DFT results

When an O atom (of a hydroxyl; neighbours Ga at 1.91 Å (which has 4 O), In at 2.28 Å (5 O), In at 2.61 Å (6 O); H at 0.970 Å; 0.97 Å from the defect) at interstitial H (charge -1; as a hydroxyl; nearest metals Ga at 2.4 Å, In at 2.7 Å, In at 2.7 Å, In at 2.9 Å and In at 3.1 Å) in amorphous In-Ga-Zn oxide (In:Ga:Zn = 4:1:1) is calculated with HSE06 on r²SCAN geometries (remark: such values missed their lab check; a learned potential made the glass; metals trap two of the electrons, and in HSE06 such forms are almost never as stable as charge +1; includes a lasting rearrangement of the glass), the C_Q (e²qQ/h) of ¹⁷O is -6.69 MHz and the asymmetry ηQ of the quadrupole coupling tensor is 0.80. When an O atom (bonded to 2 In and 2 Ga at 1.89 to 2.47 Å) in In-Ga-Zn oxide (amorphous, 1:4:1 metal atomic ratio) (defect-free, quenched sample 8) is calculated with r²SCAN (remark: such values missed their lab check; a learned potential made the glass), the C_Q (e²qQ/h) of ¹⁷O is 3.81 MHz and the asymmetry ηQ of the quadrupole coupling tensor is 0.30. We ran r²SCAN on an O atom (bonded to 4 In; 2.83 Å from the defect) at interstitial H (charge -1; as H on metal; nearest metals In at 1.9 Å, In at 2.0 Å, Zn at 2.7 Å, In at 2.9 Å and In at 3.5 Å) in amorphous In-Zn oxide (In:Zn = 5:1) (remark: such values missed their lab check; a learned potential made the glass; usually not the lowest form at this charge; includes a lasting rearrangement of the glass) and found that its C_Q (e²qQ/h) of ¹⁷O is 3.12 MHz and its asymmetry ηQ of the quadrupole coupling tensor is 0.27. When an O atom (bonded to 1 Ga and 3 Zn; 3.50 Å from the defect) at interstitial H (charge -1; as a hydroxyl; nearest metals Zn at 2.2 Å, Zn at 2.3 Å, Zn at 2.3 Å, Zn at 2.4 Å and Zn at 2.5 Å) in amorphous gallium zinc oxide with an atomic Ga:Zn ratio of 1:5 is calculated with LAK on r²SCAN geometries (remark: such values missed their lab check; a learned potential made the glass; it may ionize in a larger cell; metals trap two of the electrons, and in HSE06 such forms are almost never as stable as charge +1), the C_Q (e²qQ/h) of ¹⁷O is -2.43 MHz. When an O atom (bonded to 1 In and 2 Zn; 4.00 Å from the defect) at an O vacancy with one H 3.6 Å away (charge -1; as H on metal; the missing O was bonded to 1 In, 2 Ga and 1 Zn; the metals nearest to the vacant site are Ga at 1.3 Å, In at 1.7 Å, Zn at 2.7 Å, Ga at 3.1 Å and Zn at 3.3 Å) in In-Ga-Zn oxide (amorphous, 2:1:3 metal atomic ratio) is calculated with LAK on r²SCAN geometries (remark: such values missed their lab check; a learned potential made the glass; metals trap two of the electrons, and in HSE06 such forms are almost never as stable as charge +1), the C_Q (e²qQ/h) of ¹⁷O is 4.80 MHz. We ran HSE06 on r²SCAN geometries on an O atom (bonded to 3 In; 3.65 Å from the defect) at interstitial H (charge -1; as a hydroxyl; nearest metals Zn at 2.6 Å, Ga at 2.7 Å, In at 2.7 Å, In at 2.7 Å and Zn at 3.1 Å) in In-Ga-Zn oxide (amorphous, 2:1:1 metal atomic ratio) (remark: such values missed their lab check; a learned potential made the glass; it may ionize in a larger cell; metals trap two of the electrons, and in HSE06 such forms are almost never as stable as charge +1) and found that its C_Q (e²qQ/h) of ¹⁷O is 4.44 MHz. When an O atom (bonded to 2 Ga and 1 Zn; to 1 In, 2 Ga and 1 Zn without the defect; 2.80 Å from the defect) at interstitial H (charge +1; as a hydroxyl; nearest metals Ga at 2.5 Å, Ga at 2.6 Å, Ga at 2.6 Å, Zn at 2.7 Å and In at 2.8 Å) in In-Ga-Zn oxide (amorphous, 2:3:1 metal atomic ratio) is calculated with LAK on r²SCAN geometries (remark: such values missed their lab check; a learned potential made the glass; the sign means little, as η is near 1), the C_Q (e²qQ/h) of ¹⁷O is -3.61 MHz. We ran r²SCAN on an O atom (bonded to 2 Ga and 1 Zn at 1.82 to 1.98 Å) in amorphous Ga-Zn oxide (Ga:Zn = 5:1) (defect-free, quenched sample 8) (remark: such values missed their lab check; a learned potential made the glass) and found that its C_Q (e²qQ/h) of ¹⁷O is 4.68 MHz and its asymmetry ηQ of the quadrupole coupling tensor is 0.24. We ran HSE06 on r²SCAN geometries on an O atom (bonded to 2 In, 1 Ga and 1 Zn; 3.26 Å from the defect) at an O vacancy with one H 2.2 Å away (charge -1; as H on metal; the missing O was bonded to 1 In, 1 Ga and 1 Zn; the metals nearest to the vacant site are In at 1.6 Å, Ga at 1.7 Å, Zn at 2.5 Å, Zn at 2.7 Å and Ga at 3.7 Å) in amorphous InGaZnO4 (remark: such values missed their lab check; a learned potential made the glass; metals trap two of the electrons, and in HSE06 such forms are almost never as stable as charge +1) and found that its C_Q (e²qQ/h) of ¹⁷O is 3.85 MHz. We ran LAK on r²SCAN geometries on an O atom (bonded to 2 In and 1 Zn; to 3 In and 1 Zn without the defect; 1.63 Å from the defect) at an O vacancy (charge 0; the missing O was bonded to 3 In and 1 Zn; nearest metals In at 2.0 Å, In at 2.1 Å, In at 2.5 Å, Zn at 2.8 Å and In at 3.0 Å) in amorphous indium zinc oxide with an atomic In:Zn ratio of 2:1 (remark: such values missed their lab check; a learned potential made the glass; it may ionize in a larger cell) and found that its C_Q (e²qQ/h) of ¹⁷O is -4.31 MHz. We ran HSE06 on r²SCAN geometries on an O atom (bonded to 4 Zn; 3.35 Å from the defect) at an O vacancy holding one H (charge +1; as H on metal; the missing O was bonded to 1 Ga and 2 Zn; nearest metals Zn at 1.8 Å, Ga at 1.8 Å, Ga at 2.8 Å, Zn at 2.9 Å and Zn at 3.4 Å) in amorphous In-Ga-Zn oxide (In:Ga:Zn = 1:3:6) (remark: such values missed their lab check; a learned potential made the glass; the sign means little, as η is near 1) and found that its C_Q (e²qQ/h) of ¹⁷O is -3.22 MHz. We ran LAK on r²SCAN geometries on an O atom (bonded to 1 In, 1 Ga and 1 Zn; 2.80 Å from the defect) at interstitial H (charge -1; as H on metal; nearest metals In at 1.8 Å, In at 1.9 Å, Zn at 2.8 Å, Ga at 2.9 Å and Zn at 3.2 Å) in In-Ga-Zn oxide (amorphous, 5:1:3 metal atomic ratio) (remark: such values missed their lab check; a learned potential made the glass; usually not the lowest form at this charge) and found that its C_Q (e²qQ/h) of ¹⁷O is 3.80 MHz. We ran r²SCAN on an O atom (bonded to 2 In and 2 Ga; to 2 In and 1 Ga without the defect; 3.33 Å from the defect) at interstitial H (charge -1; as H on metal; nearest metals In at 1.7 Å, Ga at 2.6 Å, In at 2.8 Å, In at 3.0 Å and In at 3.4 Å) in amorphous indium gallium oxide with an atomic In:Ga ratio of 2:1 (remark: such values missed their lab check; a learned potential made the glass; usually not the lowest form at this charge; includes a lasting rearrangement of the glass) and found that its C_Q (e²qQ/h) of ¹⁷O is 1.93 MHz and its asymmetry ηQ of the quadrupole coupling tensor is 0.68. We ran LAK on r²SCAN geometries on an O atom (bonded to 3 In; to 4 In without the defect; 2.48 Å from the defect) at interstitial H (charge -1; as H on metal; nearest metals In at 1.9 Å, In at 2.1 Å, Ga at 2.3 Å, Ga at 2.6 Å and In at 2.8 Å) in In-Ga-Zn oxide (amorphous, 10:1:1 metal atomic ratio) (remark: such values missed their lab check; a learned potential made the glass; usually not the lowest form at this charge) and found that its C_Q (e²qQ/h) of ¹⁷O is 4.32 MHz. When an O atom (bonded to 4 Zn; 2.69 Å from the defect) at interstitial H (charge -1; as H on metal; nearest metals Zn at 1.7 Å, Ga at 1.8 Å, Zn at 2.6 Å, Ga at 2.7 Å and Zn at 2.7 Å) in amorphous Ga-Zn oxide (Ga:Zn = 1:1) is calculated with r²SCAN (remark: such values missed their lab check; a learned potential made the glass; usually not the lowest form at this charge), the C_Q (e²qQ/h) of ¹⁷O is -3.18 MHz and the asymmetry ηQ of the quadrupole coupling tensor is 0.77. We ran HSE06 on r²SCAN geometries on an O atom (bonded to 2 In and 2 Ga; to 2 In and 1 Ga without the defect; 3.13 Å from the defect) at an O vacancy holding one H (charge -1; as H on metal; the missing O was bonded to 2 In, 1 Ga and 1 Zn; nearest metals Zn at 1.8 Å, Ga at 2.0 Å, In at 2.2 Å, In at 2.6 Å and In at 3.3 Å) in In-Ga-Zn oxide (amorphous, 3:2:1 metal atomic ratio) (remark: such values missed their lab check; a learned potential made the glass; it may ionize in a larger cell; metals trap two of the electrons, and in HSE06 such forms are almost never as stable as charge +1; includes a lasting rearrangement of the glass) and found that its C_Q (e²qQ/h) of ¹⁷O is 1.58 MHz. We ran LAK on r²SCAN geometries on an O atom (bonded to 1 In and 2 Ga; 3.25 Å from the defect) at an O vacancy (charge 0; the missing O was bonded to 1 In, 1 Ga and 1 Zn; nearest metals Ga at 1.6 Å, Zn at 1.8 Å, In at 2.5 Å, Zn at 3.2 Å and Ga at 3.3 Å) in In-Ga-Zn oxide (amorphous, 1:2:1 metal atomic ratio) (remark: such values missed their lab check; a learned potential made the glass) and found that its C_Q (e²qQ/h) of ¹⁷O is 5.75 MHz. We ran LAK on r²SCAN geometries on an O atom (bonded to 1 Ga and 3 Zn; 3.97 Å from the defect) at an O vacancy holding one H (charge +1; as H on metal; the missing O was bonded to 1 Ga and 3 Zn; nearest metals Ga at 1.7 Å, Zn at 2.2 Å, Zn at 2.3 Å, Zn at 2.6 Å and Zn at 3.4 Å) in amorphous gallium zinc oxide with an atomic Ga:Zn ratio of 1:2 (remark: such values missed their lab check; a learned potential made the glass) and found that its C_Q (e²qQ/h) of ¹⁷O is 2.66 MHz. We ran HSE06 on r²SCAN geometries on an O atom (bonded to 5 In at 2.23 to 2.56 Å) in amorphous indium gallium oxide with an atomic In:Ga ratio of 3:1 (defect-free, quenched sample 5) (remark: such values missed their lab check; a learned potential made the glass) and found that its C_Q (e²qQ/h) of ¹⁷O is -1.40 MHz. We ran r²SCAN on an O atom (bonded to 2 In and 2 Zn; 2.63 Å from the defect) at an O vacancy holding two H (charge 0; as two H on metals; the missing O was bonded to 2 In and 2 Zn; nearest metals Zn at 1.9 Å, In at 2.4 Å, Zn at 2.6 Å, In at 2.8 Å and Zn at 3.0 Å) in amorphous In-Zn oxide (In:Zn = 1:2) (remark: such values missed their lab check; a learned potential made the glass) and found that its C_Q (e²qQ/h) of ¹⁷O is -2.12 MHz and its asymmetry ηQ of the quadrupole coupling tensor is 0.05. When an O atom (bonded to 1 In and 2 Ga; to 3 Ga without the defect; 3.52 Å from the defect) at an O vacancy holding two H (charge +2; as one H on metal and a hydroxyl; the missing O was bonded to 3 Ga; nearest metals Ga at 1.8 Å, Ga at 2.1 Å, Ga at 2.1 Å, Ga at 3.1 Å and Ga at 3.6 Å) in amorphous indium gallium oxide with an atomic In:Ga ratio of 1:5 is calculated with LAK on r²SCAN geometries (remark: such values missed their lab check; a learned potential made the glass), the C_Q (e²qQ/h) of ¹⁷O is -4.30 MHz. We ran r²SCAN on an O atom (bonded to 1 In and 3 Zn at 2.01 to 2.13 Å) in amorphous In-Zn oxide (In:Zn = 1:5) (defect-free, quenched sample 4) (remark: such values missed their lab check; a learned potential made the glass) and found that its C_Q (e²qQ/h) of ¹⁷O is -3.51 MHz and its asymmetry ηQ of the quadrupole coupling tensor is 0.38. We ran HSE06 on r²SCAN geometries on an O atom (bonded to 3 Ga; 2.85 Å from the defect) at an O vacancy (charge 0; the missing O was bonded to 2 Ga and 1 Zn; nearest metals Ga at 1.4 Å, Ga at 1.7 Å, Zn at 2.3 Å, Ga at 3.1 Å and Ga at 3.1 Å) in amorphous gallium zinc oxide with an atomic Ga:Zn ratio of 2:1 (remark: such values missed their lab check; a learned potential made the glass) and found that its C_Q (e²qQ/h) of ¹⁷O is 6.26 MHz. We ran LAK on r²SCAN geometries on an O atom (bonded to 2 In and 1 Ga; 2.87 Å from the defect) at an O vacancy with one H 2.6 Å away (charge -1; as H on metal; the missing O was bonded to 2 In and 1 Ga; the metals nearest to the vacant site are Ga at 1.6 Å, In at 1.9 Å, In at 2.0 Å, Ga at 3.6 Å and In at 3.7 Å) in amorphous indium gallium oxide with an atomic In:Ga ratio of 1:1 (remark: such values missed their lab check; a learned potential made the glass; metals trap two of the electrons, and in HSE06 such forms are almost never as stable as charge +1) and found that its C_Q (e²qQ/h) of ¹⁷O is 4.35 MHz. When an O atom (bonded to 1 In and 2 Ga at 1.82 to 2.08 Å) in In-Ga-Zn oxide (amorphous, 3:1:1 metal atomic ratio) (defect-free, quenched sample 8) is calculated with r²SCAN (remark: such values missed their lab check; a learned potential made the glass), the C_Q (e²qQ/h) of ¹⁷O is 5.79 MHz and the asymmetry ηQ of the quadrupole coupling tensor is 0.48. When an O atom (bonded to 3 Ga; 3.76 Å from the defect) (the higher in coupling of 2 such) at interstitial H (charge -1; as a hydroxyl; nearest metals Ga at 2.3 Å, Ga at 2.3 Å, Ga at 2.4 Å, Ga at 2.5 Å and Ga at 2.9 Å) in Ga₂O₃ (amorphous) is calculated with HSE06 on r²SCAN geometries (remark: such values missed their lab check; a learned potential made the glass; metals trap two of the electrons; includes a lasting rearrangement of the glass), the C_Q (e²qQ/h) of ¹⁷O is 6.08 MHz. We ran r²SCAN on an O atom (bonded to 1 In and 3 Zn; to 2 In and 2 Zn without the defect; 2.88 Å from the defect) at an O vacancy holding one H (charge -1; as H on metal; the missing O was bonded to 4 Zn; nearest metals Zn at 1.8 Å, Zn at 1.9 Å, Zn at 2.1 Å, Zn at 2.1 Å and Ga at 3.5 Å) in In-Ga-Zn oxide (amorphous, 5:1:6 metal atomic ratio) (remark: such values missed their lab check; a learned potential made the glass; it may ionize in a larger cell; metals trap two of the electrons, and in HSE06 such forms are almost never as stable as charge +1) and found that its C_Q (e²qQ/h) of ¹⁷O is 3.32 MHz and its asymmetry ηQ of the quadrupole coupling tensor is 0.25. When an O atom (bonded to 2 Ga and 1 Zn; 3.53 Å from the defect) at an O vacancy (charge 0; the missing O was bonded to 1 In, 2 Ga and 1 Zn; nearest metals In at 1.6 Å, Ga at 2.0 Å, Zn at 2.1 Å, Ga at 2.2 Å and Zn at 3.6 Å) in In-Ga-Zn oxide (amorphous, 1:3:2 metal atomic ratio) is calculated with r²SCAN (remark: such values missed their lab check; a learned potential made the glass), the C_Q (e²qQ/h) of ¹⁷O is 5.76 MHz and the asymmetry ηQ of the quadrupole coupling tensor is 0.54. When an O atom (bonded to 2 In and 2 Zn; 3.09 Å from the defect) at interstitial H (charge +1; as a hydroxyl; nearest metals Zn at 2.4 Å, In at 2.5 Å, Zn at 2.5 Å, In at 2.6 Å and Zn at 3.0 Å) in amorphous In-Zn oxide (In:Zn = 1:3) is calculated with r²SCAN (remark: such values missed their lab check; a learned potential made the glass), the C_Q (e²qQ/h) of ¹⁷O is 2.64 MHz and the asymmetry ηQ of the quadrupole coupling tensor is 0.43. We ran LAK on r²SCAN geometries on an O atom (bonded to 2 In and 2 Zn; 3.52 Å from the defect) at an O vacancy holding two H (charge 0; as two H on metals; the missing O was bonded to 3 In and 1 Zn; nearest metals Zn at 1.9 Å, In at 2.1 Å, In at 2.2 Å, In at 2.8 Å and In at 3.0 Å) in amorphous indium zinc oxide with an atomic In:Zn ratio of 1:1 (remark: such values missed their lab check; a learned potential made the glass) and found that its C_Q (e²qQ/h) of ¹⁷O is 2.50 MHz.